Calculated properties

r2SCAN+U gives the potassium manganese fluoride K₂Mn₅F₁₂ in R3̄, no. 148 a mean atomic volume of 14 Å^3/atom. DFT (r2SCAN) predicts that the copper manganese oxide Cu₂MnO₄ in P2₁2₁2, no. 18 has a theoretical density of 5.95 g/cc, a ΔE vs. competing phases of 85 meV/atom and a cohesive energy per atom of 4.41 eV per atom. rev-vdW-DF2 predicts that O1 S8 in P1̄, no. 2 has a magnetic moment of 0.0 μB per atom. DFT (r2SCAN) predicts that the titanium nickel phosphide Ti₂NiP₂ in Pmn2₁, no. 31 has a ΔHf of -1.2 eV per atom. DFT (r2SCAN) predicts that the yttrium magnesium germanide Y₂MgGe₂ in P4/mbm, no. 127 has a mean atomic volume of 22 Å^3/atom. DFT-PBE gives the sodium tantalum hydride NaTaH₆ in P6̄m2, no. 187 a theoretical density of 4.28 g/cc and a cohesive energy per atom of 2.92 eV per atom. r2SCANh gives the lutetium magnesium tin oxide Lu₂MgSnO₆ in R3, no. 146 a ΔHf of -3.1 eV per atom. r2SCAN+rVV10 predicts that Ba1 O6 Sb2 in P3̄1m, no. 162 has a ΔHf of -2.1 eV per atom. hybrid DFT (HSE06) predicts that the rubidium silver zirconium telluride RbAgZrTe₃ in P2₁/m, no. 11 has a computed lowest direct bandgap of 0.72 eV. DFT (r2SCAN) gives Mn2GeRuO6 in R3 a computed lowest direct bandgap of 0.19 eV. DFT-PBE gives Li2CuAl in F-43m a mean atomic volume of 14 Å^3/atom. r2SCAN+U gives the sodium manganese iridium oxide Na₂MnIrO₆ in C2/m, no. 12 a theoretical density of 6.25 g/cc and a DOS(EF) of 0.11 per eV per atom. DFT (r2SCAN) predicts that Sc2Fe3Co in R-3m has a theoretical density of 6.05 g/cc, a ΔE vs. competing phases of -31 meV/atom, a cohesive energy per atom of 4.71 eV per atom and a DOS(EF) of 0.32 per eV per atom. HSE06+D3 gives GeH3Cl in Cmc21 a magnetic moment of 0.0 μB per atom. r2SCAN+U predicts that the iron vanadium oxide Fe₃VO₆ in Pc, no. 7 has an energy gain of the most stable altermagnetic configuration over the lowest non-altermagnetic one of 11.2 meV per magnetic atom, a mean altermagnetic band splitting of 0.034 eV and a maximum altermagnetic spin splitting of 0.12 eV. hybrid DFT (HSE06) gives H4 I5 N1 Sn2 in I222, no. 23 a computed energy gap of 1.1 eV.